Simulation summary

According to HSE06+D3, triclinic C6H16B2Cl4N2 (P-1, #2) (+4.5% biaxial strain in the (001) plane, other dimensions held) has a computed lowest direct bandgap of 7.341 eV. At the DD-PBE0 level, rhombohedral CsBrF6 (R-3m, #166) (-3% uniaxial strain along [0001]) shows a computed lowest direct bandgap of 7.761 eV. At the GGA-PBEsol level, Na3Cu3Sb2Se2S6 (P1) shows a computed lowest direct bandgap of 0.401 eV. According to RS-DDH, Sr2Ca2Sb2S (I4/mmm) has a computed lowest direct bandgap of 1.669 eV.